Computed values

With non-SCC DFTB (tight binding), we obtain for 3C-SiC (F-43m) a total energy with respect to the R3m structure of -5.89 meV atom⁻¹.